Simulation summary

[DFT (LDA)] m-phase HfO2 (P21/c), La dopant at 6.25% of cation sites, O vacancies at 1.56% (charge-compensating) and 1.56% (uncompensated) of O sites, 0 GPa, Hf30La2O62 quasirandom supercell, single configuration (remark: not checked against measurements): energy relative to the polar orthorhombic Pca2_1 phase = -20.3 meV per formula unit
[LDA on rescaled PBEsol geometries] cubic Rh (Fm-3m, cubic), solute element Mo at the (111)-oriented free surface, close-packed B step (triangular riser) of the non-reconstructed (332) vicinal face, 12.3 Å terrace width, Mo line density 1 per 8.0 Å of step, reference state: Mo dopant in a topmost-layer Rh site midway across the terrace (remark: not checked against measurements): site energy for substitution of a step-edge Rh atom = 0.06 eV, E_site (solute replacing top-layer Rh at the step foot) = -0.43 eV, relative energy of the step-bound adatom configuration (additional Rh atom taken at the bulk energy per atom) = 0.91 eV, relative energy of the adatom-on-terrace configuration (additional Rh atom taken at the bulk energy per atom) = 1.95 eV
[r2SCAN+rVV10] clean (110) face of GeO2 in the tetragonal rutile structure, etch step COF2(g) → COF (on 1 O) + F (on 1 Ge) (COF2 breaking its C-F bond), simulation cell of 1.07 nm² (remark: sensitive to the slab's thickness): computed initial thin-slab band gap including surface states = 2.26 eV, computed energy gap E_g of the thin slab with its surface states at the transition state = 2.30 eV, computed band gap of the thin slab with adsorbed products, including surface states = 2.30 eV
[transition-state theory with Eckart tunneling on PBE0-D3(BJ)//ωB97X-D3(BJ)] the gas-phase protolysis AlHCl2 + H2 → AlH2Cl + HCl (remark: the same calculation in ωB97M-V missed its lab check on rates): base-10 logarithm of the limiting high-pressure rate constant k_∞ in cm³ molecule⁻¹ s⁻¹ at 100 °C = -29.3, base-10 logarithm of the limiting high-pressure rate constant k_∞ in cm³ molecule⁻¹ s⁻¹ at 200 °C = -25.5, base-10 logarithm of the limiting high-pressure rate constant k_∞ in cm³ molecule⁻¹ s⁻¹ at 300 °C = -23.0, base-10 logarithm of the limiting high-pressure rate constant k_∞ in cm³ molecule⁻¹ s⁻¹ at 400 °C = -21.3
[HSE06 ΔSCF on r2SCAN+rVV10 geometries] Si0.5Ge0.5(100) with OH and H coadsorbed at the Si and Ge sites, respectively, of every dimer, on alternate sides of the row, Hf atom (bonded to 4 Cl, and to O of the surface) of intact adsorbed HfCl4, surface concentration Γ = 0.82 nm⁻² (remark: its lab check passed, but had no case like this; one random arrangement of the alloy; its calibration, in a metal, may not carry over; less sure, as electrons probably drifted into a level that the hole pulls down; less sure for a transition metal in a compound): Hf 4f7/2 BE (vs. E_vac of the adsorbate-free surface, one-point calibration to experiment) = 22.28 eV
[DFT (r2SCAN)] a-InGaZnO (In:Ga:Zn = 1:4:1), Ga atom (bonded to 5 O and 1 H; to 5 O without the defect; 1.65 Å from the defect) at interstitial H (charge -1; as H on metal; nearest metals Ga at 1.6 Å, Ga at 1.6 Å, Ga at 2.5 Å, Ga at 3.1 Å and Ga at 3.3 Å) (remark: not checked against measurements; a learned potential made the glass; usually not the lowest form at this charge; includes a lasting rearrangement of the glass; without the cell's charged background, about 0.2 eV higher per unit of positive charge; with the core hole its sign may differ): Ga 1s binding energy shift in the initial-state approximation, relative to the Ga mean in the pristine film = 0.03 eV, Ga 1s binding energy shift in the initial-state approximation, relative to the same atom without the defect = 0.07 eV
[DFT (r2SCAN)] interstitial O atom in the vicinity of the a-HfO2/a-In2O3 interface, 0.3 Å into amorphous HfO2 from interface 2, bonded to 1 Hf + 2 O at charge +2 and to 3 Hf at charge -2, E_F at the VBM of amorphous In2O3, relative to O2 molecules (remark: one site in one model; not converged with the cell's size; its depth differs with its charge; not checked against measurements): E^f (q = -1) = 1.78 eV
[hybrid DFT (HSE06)] orthorhombic Si2N2O (Cmc21, orthorhombic), nearest-neighbor C_N–P_Si pair, -1 charge state, S = 1/2, symmetry close to C1 (remark: this charge is never the stable one): sum of C atomic spin populations = 0.02 electrons, sum of N atomic spin populations = 0.28 electrons, sum of O atomic spin populations = 0.18 electrons, sum of P atomic spin populations = 0.45 electrons, sum of Si atomic spin populations = 0.07 electrons
[DFT (r2SCAN)] a-InGaZnO (In:Ga:Zn = 2:1:3), Ga atom (bonded to 5 O at 1.86 to 2.25 Å), non-defective cell, melt-quench realization 4 (remark: such values missed their lab check; a learned potential made the glass): NQCC C_Q for Ga-71 = -12.0 MHz, asymmetry parameter η of the electric field gradient tensor = 0.57
[ωB97M-V//ωB97X-D3(BJ)] gaseous MnCp(CO)2(NCMe)⁺, doublet, cation of: (acetonitrile)dicarbonyl(cyclopentadienyl)manganese: sextet–doublet electronic energy difference, E(sextet) − E(doublet) = 0.48 eV
[r2SCAN+rVV10] freestanding HfO2 membrane with (100) faces and 6 cation layers, derived from the polar oIII polymorph (Pca2_1), polar axis along c, 1×2 supercell, clean surfaces, 1 Mg substituting for Hf in the outermost cation layer, 1 O vacancy, both per 51 Å² supercell (remark: not checked against measurements; the doped film is only metastable): mean Mg ECoN = 3.7, mean distance from Mg to its bonded neighbours = 1.931 Å, average Bader charge of Mg = 1.67 e, minimum distance r_min from Mg to the O vacancy site = 2.90 Å, average change in the vectors between bonded atoms far from any dopant = 0.01 Å
[r2SCAN on HSE06 geometries] ZrHfO4 (Pc, monoclinic), nearest-neighbor Si_Hf–O_i pair, polar orthorhombic phase, Hf and Zr in alternate (001) planes, charge +1, spin 1/2, about C1 symmetry, nucleus: O with 1 Si at 1.80 Å, 2 Zr at 2.12 to 2.79 Å and 1 Hf at 2.31 Å, 2.49 Å from the atom with the most spin (remark: this charge is never the stable one): oxygen-17 quadrupole coupling constant (QCC) = -3.04 MHz, site spin magnetisation (Voronoi-cell integration) = 0.021 electrons
[rev-vdW-DF2] α-cristobalite SiO2(101) slab bearing 4.9 single silanols (≡Si-OH) per square nanometer of surface, band of the Hf-O stretch of O bonded to B and Hf (one mode per cell) at the reacting site after the step B-O-H* + HfCl4 → B-O-HfCl3* + HCl (earlier: BCl3 binds at O-H and loses Cl as HCl, then H2O replaces the grafted group's Cl with OH, releasing HCl (twice)), in-plane cell area of 1.6 nm² (remark: such values missed their lab check in r2SCAN+rVV10; the product may have lower forms; less sure, as it couples to atoms that were held): wave number (harmonic) = 605 cm-1
[hybrid DFT (HSE06)] monoclinic HfO2, nearest-neighbor C_O–Sn_Hf pair, charge +1, spin 1/2, on the O site with 3 Hf at a mean 2.08 Å, about C1 symmetry, nucleus: Hf with 6 O at 2.04 to 2.17 Å and 1 C at 2.33 Å, 2.33 Å from the atom with the most spin (remark: this charge is never the stable one): site spin magnetisation (Voronoi-cell integration) = 0.083 electrons, integrated p spin density inside the atomic PAW sphere = 0.005 electrons, integrated d spin density inside the atomic PAW sphere = 0.066 electrons
[CCSD(T)//ωB97X-D3(BJ)] gas-phase dissociative ionization e⁻ + Si(NMe2)2(OH) → Si(NMe2)2⁺ + OH + 2 e⁻ (remark: not checked against measurements): thermodynamic threshold energy at 0 K = 10.96 eV
[PBEsol on r2SCAN geometries] TaN (P-62m), V migration by the vacancy mechanism, on Ta's site, paired with a vacancy of Ta (remark: not checked against measurements; activation energies built on it missed their lab check): in-plane migration barrier, (001) plane = 4.03 eV, upper bound on the migration barrier for three-dimensional diffusion = 4.66 eV, energy of the highest solute–vacancy exchange transition state above the lowest-energy solute–vacancy pair = 2.96 eV